Calculations on the reaction Ta((CH3)3CN)(HN(CH3)2)(N(CH3)2)2N* → Ta((CH3)3CN)(N(CH3)2)2N* + HN(CH3)2* on N-terminated ε-TaN(10-11) with optB88-vdW//rev-vdW-DF2 (remark: the same calculation in rev-vdW-DF2 missed its lab check) yield a forward activation barrier from the adsorbed reactant of 0.40 eV.
With r²SCAN+rVV10, we obtain for the band of the torsion of OH bonded to Si (one mode per cell) at the reacting site before the step O-Hf(C5H5)2Cl* + H2O → O-Hf(C5H5)2(OH)* + HCl (earlier: HfCp2Cl2 binds at O-H and loses Cl as HCl) on SiO2(101) (α-cristobalite, 4.9 single silanols/nm²) (lateral cell size 1.6 nm²) (remark: such values missed their lab check in r2SCAN+rVV10; less sure, as it couples to atoms that were held) a harm. freq. of 504 1/cm and a harmonic frequency with H replaced by D of 369 1/cm.
Calculations on an F atom (bonded to N of the surface) of reacted SF6 (split into F3S (on N), F (on N) and 2 × F (on Ga)) on clean GaN(10-10) (areal coverage of 1.01 per square nanometer) with r²SCAN on r²SCAN+rVV10 geometries (remark: other products may be lower) yield an atoms-in-molecules (AIM) charge on F in the ground state of -0.40 e.
Calculations on an O atom (bonded to 3 In; 2.89 Å from the defect) at interstitial H (charge +1; as a hydroxyl; nearest metals In at 2.4 Å, In at 2.6 Å, In at 2.7 Å, In at 2.8 Å and In at 3.1 Å) in amorphous In-Ga-Zn-O (In:Ga:Zn = 10:1:1) with r²SCAN (remark: such values missed their lab check; a learned potential made the glass; the sign means little, as η is near 1) yield a C_Q(¹⁷O) of 4.47 MHz and an asymmetry parameter η of the electric field gradient tensor of 0.95.
Calculations on Co at an interstitial site (Co(i)) in diamond cubic silicon (Fd-3m, cubic) (charge 0, spin 1/2, about D3d symmetry, nucleus: Si with 4 Si at 2.36 Å, 5.88 Å from the atom with the most spin, mean of 2 alike) with HSE06 (remark: not HSE06's ground state; the isotropic part lacks core polarization) yield a ²⁹Si Fermi contact term of -1.26 MHz and an anisotropic part b of the silicon-29 hyperfine interaction (where A∥ = a + 2b) of -0.37 MHz.
Calculations on Cr at an interstitial site (Cr(i)) in ordered Hf0.5Zr0.5O2 (P21, monoclinic) (alloy with an ordered atomic arrangement) with DD-RSH-CAM yield a nearest-neighbour distance dNN of Cr (neighbour: O), charge -1 of 1.95 Å and a nearest-neighbour distance dNN of Cr (neighbour: O), charge -2 of 1.99 Å.
With r²SCAN ΔSCF, we obtain for the vacancy–Ti complex (Vac(In)–Ti(In)) in bixbyite indium oxide (charge -2, on the In site with 6 O at 2.18 Å and the In site with 6 O at 2.13 to 2.23 Å, atom: O with 1 Ti at 1.93 Å and 2 In at 2.09 to 2.12 Å, 1.9 Å from the defect) (remark: such values missed their lab check) a ΔBE(O 1s) vs. defect-free bulk of -1.07 eV, an O 1s initial-state CLS vs. defect-free bulk of -1.05 eV and a final-state relaxation contribution to the O 1s BE shift from the perfect-lattice value of -0.02 eV.
Calculations on the aqueous cleavage of the Si-N bond of SiF3-N(SiH3)2 (a cluster model of silicon nitride) by F⁻ (2 further explicit waters, etchant at 1 mol/L, associative path) with LC-ωPBE-D3(BJ)/SMD//B3LYP-D4 (remark: this method missed its lab check; the change with temperature is unreliable; ωB97M-V's Si-N barriers are far below those from measured etch rates) yield a log10 k (Eyring, per bond, k in s⁻¹, 80 °C, 1 M etchant) of 5.0.
Calculations on the transition state for the gas-phase protolysis reaction Sn(CH3)3(OH) + H2O → Sn(CH3)2(OH)2 + CH4 (on the singlet potential energy surface) with ωB97X-D3(BJ) yield a Sn-C distance (breaking bond) of 2.48 Å, a Mayer bond order of the breaking Sn–C bond of 0.56, a H-O distance (breaking bond) of 1.16 Å, a Mayer bond order of the breaking H–O bond of 0.53, a bond-forming Sn···O distance of 2.20 Å and a BO_Mayer(Sn–O) of the forming bond of 0.48.
With r²SCAN+rVV10, we obtain for the removal of one surface atom as NbO2(g) on initially bare NbN (100) (7.7 nm⁻² N → O) (lateral cell area of 0.78 nm²) (remark: not checked against measurements; a rebuilt layer, which a real surface needn't reach; an upper bound) a ΔE_removal at the most favorable site found, with any ligands drawn from the surface of 7.47 eV.
Calculations on the gas-phase dissociative ionization e⁻ + SeH(NEt2) → SeH + NEt2⁺ (rearranged) + 2 e⁻ with B2GP-PLYP-D3(BJ)//ωB97X-D3(BJ) (remark: not checked against measurements) yield a 0 K thermochemical threshold energy of 7.05 eV.
Calculations on the reaction B-N + CH3OH → B-OCH3 + H-N of one molecule with one B-N bond in amorphous Si28B24N54C8H10 cell representing SiBCN with 8 at.% H (one 1.45 Å bond, chosen for its low-lying saddle point, between the attacked B (bonded to 3 N) and the leaving N (bonded to 1 H and 2 B, at 104° and 118° to the bond)) with PBE0-D3(BJ) on r²SCAN+rVV10 geometries (remark: not checked against measurements; the glass is a bond-switching model; this glass's gap and easiest reactions may be those of defects) yield an E(pre-reaction complex) − E(empty glass) − E(free molecule) of -0.78 eV.
Calculations on interstitial H in amorphous In-Si-Zn oxide (In:Si:Zn = 3:1:2) (mean over sites) with DD-PBE0 (remark: a learned potential made the glass; not checked against measurements; in r2SCAN it would probably ionise first at some sites) yield a minimum one-step diffusion barrier for H hopping between metal neighbors in the -1 charge state of 0.86 eV.
With PBEsol ΔSCF on r²SCAN+rVV10 geometries, we obtain for a Si atom (in ClHSi; bonded to H and Cl, and to 3 Co of the surface) of reacted SiH3Cl (split into ClH2Si (on Co) and H (on Co)) on bare (0001)-oriented cobalt surface (areal coverage of 1.19 per square nanometer) (remark: not checked against measurements; other products may be lower) a ΔBE(Si 2p3/2) vs. Si bonded to 3 H and Cl in SiH3Cl(g) (adsorbate-free surface work function added) of -2.54 eV.
With PBEsol on r²SCAN geometries, we obtain for Sn migration by the vacancy mechanism in ScAl (Pm-3m) (on Al's site, paired with a vacancy of Al, rich limits set by the pure elements or spontaneous vacancies, ignoring other compounds) (remark: the same calculation in r2SCAN missed its lab check; the whole cell distorts, so it may depend on the cell's size; an upper bound; diffusion in real samples may be far faster) an activation energy of diffusion with equilibrium vacancies, Sc-rich of 2.96 eV and an activation energy of diffusion with equilibrium vacancies, Al-rich of 3.89 eV.
Calculations on the gas-phase protolysis SiH2ClOH + H2O → SiH2(OH)2 + HCl with r²SCAN-D4//ωB97X-D3(BJ) yield a 298 K reaction enthalpy of -5.7 kJ/mol.
Calculations on SiBrCl2* → SiBrCl* + Cl* on Si-terminated HfSi(210) (b < c < a) with harmonic transition-state theory on optB88-vdW//rev-vdW-DF2 (remark: the same calculation in rev-vdW-DF2 missed its lab check on barriers) yield a decadic logarithm of the forward rate coefficient in s⁻¹ at 200 °C of 11.9, a decadic logarithm of the forward rate coefficient in s⁻¹ at 300 °C of 12.0, a decadic logarithm of the forward rate coefficient in s⁻¹ at 400 °C of 12.1 and a log10 of the reverse rate constant in s⁻¹ at 300 °C, per site at unit coverages of 8.3.
Calculations on a Ga atom (bonded to 4 O; 3.92 Å from the defect) at an O vacancy with one H 3.2 Å away (charge -1; as H on metal; the missing O was bonded to 3 Ga; the metals nearest to the vacant site are Ga at 1.6 Å, In at 1.8 Å, Ga at 2.1 Å, Ga at 3.1 Å and Ga at 3.4 Å) in amorphous indium-gallium oxide (1:5 In:Ga) with r²SCAN (remark: such values missed their lab check; a learned potential made the glass; metals trap two of the electrons, and in HSE06 such forms are almost never as stable as charge +1) yield a nuclear quadrupole coupling constant C_Q of ⁷¹Ga of 9.4 MHz and an asymmetry parameter η of the electric field gradient tensor of 0.83.
Calculations on the gas-phase reaction [ZnH(OMe)]2 → 2 ZnH(OMe) with a collision-limit estimate on ωB97M(2)//PBE0-D3(BJ) (remark: not checked against measurements) yield an upper bound on log10(k∞/s⁻¹) at 200 °C of -0.5, an upper bound on log10(k∞/s⁻¹) at 300 °C of 2.7 and an upper bound on log10(k∞/s⁻¹) at 400 °C of 5.0.
With harmonic transition-state theory on rev-vdW-DF2, we obtain for the reaction Rh(acac)(cod)* + O* → Rh(cod)* + CH3C(O)2CHC(CH3)O* on Rh(100) (acac: acetylacetonate, cod: 1,5-cyclooctadiene) (remark: this method missed its lab check on barriers; only an estimate, as no saddle converged) a common logarithm of the rate constant of the forward reaction in s⁻¹ per site, at 200 °C and unit coverages of 3.6, a common logarithm of the rate constant of the forward reaction in s⁻¹ per site, at 300 °C and unit coverages of 5.2, a common logarithm of the rate constant of the forward reaction in s⁻¹ per site, at 400 °C and unit coverages of 6.2 and a log10 of the reverse rate constant in s⁻¹ at 300 °C, per site at unit coverages of 8.3.
With rev-vdW-DF2, we obtain for the elementary step CH3CH(CH3)NCHCNC(CH3)CH3* → CH3CH(CH2)NCHCNC(CH3)CH3* + H* at the Co/Si-terminated (110) surface of CoSi2 (remark: this method missed its lab check) a forward activation barrier from the adsorbed reactant of 0.90 eV.
With HSE06, we obtain for substitutional Ag (Ag(C)) in carbon (Fd-3m, cubic) (charge +1, spin 1, about C3v symmetry, nucleus: C with 4 C at 1.51 to 1.56 Å and 1 Ag at 2.50 Å, 1.51 Å from the atom with the most spin, mean of 3 alike) an A(¹³C) principal value (smallest in magnitude) of -7.15 MHz, an intermediate-magnitude principal value of the ¹³C hyperfine tensor of -8.63 MHz, a largest-magnitude principal value of the ¹³C hyperfine tensor of -9.48 MHz and a core spin-polarisation contribution to the ¹³C Fermi contact term of 0.63 MHz.
Calculations on the vacancy–S complex (Vac(Ga)–S(As)) in CuAu-I ordered In0.5Ga0.5As (ordered phase of the alloy, minimum-energy defect configuration at each q) with HSE06 (remark: not checked against measurements) yield a ΔE^f (q = 0, hydrostatic, ΔV/V0 = -1.5%) of -62 meV, a ΔE^f (q = 0, hydrostatic, ΔV/V0 = +1.5%) of 26 meV, a strain-induced shift in formation energy under +2% in-plane biaxial strain on (001), charge state q = 0 of -86 meV, a strain-induced shift in formation energy for the lowest-energy defect orientation, uniaxial stress along tetragonal [100], -1% strain, q = 0 of -26 meV and a strain-induced shift in formation energy for the lowest-energy defect orientation, uniaxial stress along tetragonal [100], +1% strain, q = 0 of -36 meV.
With PBE0-D3(BJ)//ωB97X-D3(BJ), we obtain for the gas-phase abstraction SiCl(CH3)3 + GeH3 → Si(CH3)3 + GeH3Cl a 298 K reaction enthalpy of 79.0 kJ/mol.